gaseous Si(nPr)(OMe)2, name: dimethoxo(propyl)silicon by G0W0@ωB97X-D3(BJ)//ωB97X-D3(BJ) (remark: not checked against measurements) → binding energy of occupied level 7 (counted from the highest, with levels of like energy grouped) 12.1 eV, binding energy of occupied level 8 (counted from the highest, with levels of like energy grouped) 12.3 eV, binding energy of occupied level 9 (counted from the highest, with levels of like energy grouped) 12.4 eV, binding energy of occupied level 10 (counted from the highest, with levels of like energy grouped) 12.8 eV, binding energy of occupied level 11 (counted from the highest, with levels of like energy grouped) 13.7 eV, binding energy of occupied level 12 (counted from the highest, with levels of like energy grouped) 13.7 eV
reaction NiCp2* → Ni(cyclo[CCHCHCHCH])(Cp)* + H* on Ni/Si-terminated NiSi(111) precovered with 5.2 Cl per nm², A = 1.54 nm² by RPBE//rev-vdW-DF2 (remark: the layer rearranges into a higher form than its reference, and a lower one may exist; the search may have missed a lower arrangement of the layer) → energy of the transition state less that on the clean surface, both relative to the gas 1.22 eV
conversion of adsorbed CH3CH2OH to adsorbed CH3CHOH plus adsorbed hydrogen on Rh(111) covered beforehand by 1.3 hfac per nm², 1.57 nm² cell, hfac: hexafluoroacetylacetonate by optB88-vdW//rev-vdW-DF2 (remark: not checked against measurements) → reaction energy (each species adsorbed separately) 0.13 eV
orthorhombic perovskite PZO (space group Pbam, No. 55), point defect Bi_Pb, 4h Wyckoff site, 8 O neighbours, mean distance 2.73 Å by r2SCAN (remark: a lower state may be missing) → unpaired electrons (charge -4) 1
GaP (gallium phosphide), Zn_Ga-N_P pair, minimum-energy configuration at every charge state by r2SCAN (remark: not checked against measurements) → relaxation volume (charge -1, Fermi level at the valence band top) -22.4 Å³, relaxation volume (charge -1, Fermi level at the conduction band bottom) -19.4 Å³, slope of the formation energy with tensile biaxial strain in the (001) plane (charge -1, Fermi level at the valence band top) 141 meV/%, slope of the formation energy with tensile strain under uniaxial stress along [110] (charge -1, Fermi level at the valence band top, minimum over orientations) 65 meV/%, slope of the formation energy with tensile strain under uniaxial stress along [110] (charge -1, Fermi level at the valence band top, maximum over orientations) 73 meV/%
4H-silicon carbide, Mg_Si-B_Si pair, both on k sites of Si, spin moment 2 μB in charge state -1 and 1 μB in charge state -2 by r2SCAN + one-dimensional multiphonon theory with HSE06 coupling (remark: the spin is unsure; from an extrapolated curve; other routes probably dominate; such values missed their lab check badly, and real capture can be far faster) → direct multiphonon capture cross-section at 300 K (hole capture at charge -2) 3.1e-15 cm²
(111) superlattice composed of the perovskites CaTiO3 and CaHfO3, 1/1 cation-plane sequence, zero-stress P21/c structure, pseudocubic axis convention a ≤ b ≤ c by LDA (remark: the same calculation in PBEsol on the r2SCAN+rVV10 structure missed its lab check) → optical permittivity along a 5.22, optical permittivity along b 5.28, optical permittivity along c 5.28
the aqueous cleavage of the Si-Si bond of SiH(NH2)2-SiH3 (a cluster model of silicon-rich nitride) by HF, 3 further explicit waters, etchant at 1 mol/L, associative path by PBE0-D3(BJ)/SMD//B3LYP-D4 (remark: this method missed its lab check) → Gibbs energy of the fourth transition state relative to the separated reactants (Si-Si breaks, 25 °C) -13.1 kJ/mol, Gibbs energy of the fourth intermediate relative to the separated reactants (with the bond broken and a new group on the center, 25 °C) -41.7 kJ/mol, Gibbs energy of the fifth transition state relative to the separated reactants (H transfer, 25 °C) -39.9 kJ/mol, Gibbs energy of the product complex relative to the separated reactants (25 °C) -152.3 kJ/mol
AlN(0001), with three F for every four top Al atoms, C atom (bonded to 3 H and Al) of intact adsorbed AlMe3, coverage 1.00 per nm² by r2SCAN+rVV10 (remark: the slab has an unscreened polarization field; a bond of the surface opens) → bond length C-H 1.09 Å, bond length C-Al 1.92 Å, height above the adsorbate-free surface's top heavy atom 2.7 Å
initially clean buckled-dimer Si(100)-p(2×2) with 13.5 F atoms added per nm², one impact of a neutral 15 eV Ar atom, θi = 0°, b = 0.72 Å from F at +1.0 Å and 1.81 Å from Si at −0.2 Å relative to the top, T_slab = 0 K by RPBE molecular dynamics (remark: not checked against measurements; one trajectory, not a mean) → greatest depth of the Ar (below the host's highest atom, negative above it) -1.25 Å, greatest recoil energy of any of the slab's atoms 4.52 eV
ligand redistribution TaH2(CH3O)3(g) + AlH3(g) → TaH3(CH3O)2(g) + AlH2(CH3O)(g) by ωB97X-D3(BJ) → Ta-H distance (new bond in the first product) 1.77 Å, Ta-H Mayer bond order (new bond in the first product) 0.97, Hirshfeld charge on the Ta in the first product 0.59 e, Al-O distance (new bond in the second product) 1.69 Å, Al-O Mayer bond order (new bond in the second product) 1.17, Hirshfeld charge on the Al in the second product 0.56 e
Ge (germanium), point defect Au_Ge, at the measured lattice, charge 0, spin 1/2, about Cs symmetry, nucleus: Ge with 4 Ge at 2.44 to 2.45 Å, 4.0 Å from the atom with the most spin, mean of 2 alike by PBEsol on HSE06 geometries (remark: sensitive to the k-mesh) → net spin on the atom (in its Voronoi cell) 0.014 electrons
hydrogen interstitial near the heterointerface of an amorphous HfO2 film on amorphous SiO2, distance to interface 1 = 0.8 Å, in a-HfO2, CN(O) = 1 at q = +1, CN(Hf) = 2 at q = -1 by HSE06 (remark: one site in one model; the H stays a proton, with its electrons on the stack's own atoms; this method missed its lab check) → effective correlation energy U (charge 0) -2.44 eV
AlHf (space group Cmcm, No. 63), N at a vacancy of Al near Al on Hf's site by RPBE + defect scattering theory (remark: not checked against measurements; another form has nearly the same energy) → residual resistivity in the dilute limit (averaged over directions) 56.6 μΩ cm per at.%
amorphous In-Ga mixed oxide with a molar In-to-Ga ratio of 2:1, In atom (bonded to 6 O at 2.10 to 2.31 Å), no defects, quench #8 by r2SCAN (remark: such values missed their lab check, which had only other elements; a learned potential made the glass) → quadrupole coupling C_Q of ¹¹⁵In -155 MHz, field-gradient asymmetry η 0.81
N2(ads) → 2 N(ads) on Pt(111) by RPBE//rev-vdW-DF2 (remark: not checked against measurements) → reaction energy (each species adsorbed separately) 1.13 eV